First-principles data

Q: What does MACE-MPA-0 (machine-learned potential) give for Ti₂CoNiSi₂ [P2₁/m]?
A: The mean atomic volume is 13.2 A^3/atom.

Task: estimate the HSE06 hybrid DFT result for a Ge atom occupying a Ga lattice site (Ge_Ga) (site 1 of 2) in AlInGa₂S₆ [R3] (substitution level 1/6).
Answer: theoretical width of the largest electronic gap close to EF 0.855 eV and theoretical energy of the lowest unoccupied state relative to the highest occupied state 0.000 eV

Q: What does DFT (PBEsol) give for InTl₂GaSe₄ [P2/m]?
A: The unit cell dimension a is 6.813 angstrom, the cell parameter along the b axis is 3.911 angstrom, the c-axis length is 7.488 angstrom, the density is 7.566 g/cc, the nearest-neighbor distance averaged over all atoms is 2.794 angstrom and the angle β between the conventional lattice vectors a and c is 90.01 degrees.

Task: estimate the DFT (PBEsol) result for the InCu₃O₂ (0001) surface [R3̄m] (thickness t = 13.0 Å).
Answer: electron affinity 4.05 eV

Q: What does PBE+D3(BJ) give for a two-dimensional structure of SnSSe [P2/m] (2-layer stack)?
A: The ionization potential is 6.09 eV.

Task: estimate the DFT (PBE) result for bismuth vanadate (BiVO₄) [P4/nbm].
Answer: theoretical Eg^dir 1.330 eV

Q: What does HSE06@PBE give for the (001) surface plane of magnesium acetylide (MgC₂) [I4/mmm] (thickness t = 5.6 Å)?
A: The ionization potential is 7.74 eV.

Task: estimate the PET-MAD-S 1.6 (machine-learned potential) result for Pb2SSe [R-3m].
Answer: formation energy -0.69 eV atom⁻¹

Task: estimate the HSE06 hybrid DFT result for the (001) surface of KSbO2 [C2/c] (11.5 Å film).
Answer: electron affinity 2.29 eV

Task: estimate the DFT (PBEsol) result for a neutral As-site vacancy (V_As) in aluminum arsenide (AlAs) [Pa3̄] (32 atoms per supercell) (remark: doubtful).
Answer: total spin magnetic moment of the cell 1 μB

Q: What does DFT (PBE) give for a neutral Tl-on-Bi antisite (Tl_Bi) in TlBiF₄ [P2₁] (24 atoms per supercell)?
A: The average outward relaxation of the first-neighbor shell around the defect is -0.072 angstrom and the largest displacement of a host atom is 0.155 angstrom.

Task: estimate the r2SCAN meta-GGA result for a neutral S vacancy in galena (PbS) [Fm-3m] (32-atom cell, Pb-rich) (remark: doubtful: it includes the strain energy of another functional's geometry).
Answer: defect formation energy 1.13 eV

Q: What does revPBE give for a Nb atom occupying a Ti lattice site (Nb_Ti) (site 1 of 2) in HfZrTi₂Se₈ [Pmm2] (substitution level 1/4) (remark: doubtful)?
A: The total spin magnetic moment of the cell is 0.166 μB and the highest spin magnetic moment among all atomic sites is 0.074 μB.

Q: What does DFT-LDA give for VMo₃N₄ [P3̄m1]?
A: The electronic density of states near the Fermi level (within about 0.4 eV) is 0.443 states/eV per atom.

Q: What does SCAN give for a sheet of Al6Se5S?
A: The ionization potential is 6.21 eV.

Q: What does PBE0@PBE give for the Ge₅Si (010) surface [Imm2] (d_slab = 18.2 Å, hydrogen termination)?
A: The electron affinity is 3.07 eV.